interstitial O near SiO₂-covered polar faces of Al₀.₂₅Ga₀.₇₅N, 2.4 Å into the Al0.25Ga0.75N from interface 2, the N face, (000-1), of Al0.25Ga0.75N against SiO2, bonded to 2 Al + 2 Ga at charge +2, bonded to 2 Al + 1 Ga at charge -2 / HSE06 (remark: one site in one model; a metastable level; includes a wider rearrangement of the stack; the defect moves or rebonds away from this site; its depth differs with its charge; this method missed its lab check) / trap energy E_T − E_V for the +2/+1 transition, with respect to the Al₀.₂₅Ga₀.₇₅N valence band 1.65 eV / (+2/+1) charge transition level below the CBM of Al₀.₂₅Ga₀.₇₅N 2.07 eV / (+2/+1) charge transition level above the VBM of amorphous SiO₂ 2.55 eV / E_C − E_t (+2/+1, a-SiO₂) 4.92 eV / trap energy E_T − E_V for the +1/0 transition, with respect to the Al₀.₂₅Ga₀.₇₅N valence band 1.45 eV / (+1/0) charge transition level below the CBM of Al₀.₂₅Ga₀.₇₅N 2.27 eV